Simulation summary

At the RPBE//rev-vdW-DF2 level, the reaction 2 AlH3(N(CH3)3)(g) + 2 MoOCl4(g) → Mo(s) + MoO2Cl2(g) + 2 AlCl3(g) + 2 N(CH3)3(g) + 3 H2(g) (remark: this method missed its lab check, putting depositions too far uphill) shows an electronic contribution to the reaction energy of -5.57 eV, a reaction Gibbs energy at 200 °C with all gaseous species at partial pressures of 1 bar of -8.24 eV, a reaction Gibbs energy at 300 °C with all gaseous species at partial pressures of 1 bar of -8.76 eV and a reaction Gibbs energy at 400 °C with all gaseous species at partial pressures of 1 bar of -9.28 eV.